Calculated properties

With r2SCAN+rVV10, we obtain for trisilylamine adsorbed on aminated monoclinic HfO2(001), with 3.8 bridging NH2 and 3.8 bridging OH per nm² (coverage 0.95 per nm², intact) (remark: the surface is metastable, as it has a lower form) a shortest bond from adsorbate H to surface Hf of 2.01 Å, a shortest bond from adsorbate Si to surface O of 1.73 Å, a largest change in Si-H bond length on adsorption of 0.245 Å and a largest change in Si-N bond length on adsorption of 0.100 Å.